crystal, space group, system, method, remark, net spin magnetic moment per cell [Bohr magnetons], maximum site-projected spin moment [Bohr magnetons]
chalcopyrite copper gallium diselenide, "I-42d, No. 122", "Ru(Cu), 1 in 10", optB88-vdW, -, 2.928, 1.773
NaCaIrH₆, "F-43m, No. 216", "Ir(Na)⁰, 72-atom cell", r²SCAN+D3(BJ), -, 2, 0.817
NbOsSb, "F-43m, No. 216", "Os(Sb)⁰, 24-atom cell", DFT-r2SCAN, -, 1.073, 0.455
α-strontium uranate, -, "Cl(O) (10-fold site), 1 in 16", DFT-r2SCAN, -, 0.999, 0.394
Cd5HgSSe5, R3, "Sb substituting for Se (site 2 of 3), 1 in 20", r²SCAN+rVV10, -, 1, 0.306
tetragonal zirconia, -, "Rh(Zr), 1 in 16", AK13, -, 0.999, 0.707
In₂Al₆As₇Sb, "P3m1, No. 156", "Si(Al) (site 1 of 6), 1 in 18", rMS-RPBEl, doubtful, 0.291, 0.038
Zr₂TiGeO₈, "C222, No. 21", "Tiᵢ⁰, 48-atom cell", DFT-r2SCAN, -, 2, 0.378
Cs₂TeO₂F₄, "C2/m, No. 12", "v(Cs)⁰, 36-atom cell", MGGAC, -, 1, 0.199
CaLa2O4, Fd-3m, "Cl substituting for O, 1 in 16", DFT-PBEsol, -, 1, 0.090
strontium stannate (SrSnO₃), "Imma, No. 74", "Re(Sr), 1 in 8", optB88-vdW, "doubtful: the moment doesn't fit the electron count, so bands are partly filled on this k-mesh", 3.957, 3.074
chalcopyrite zinc silicon nitride, -, "Cu(Zn), 1 in 10", DFT-PBEsol, -, 1, 0.458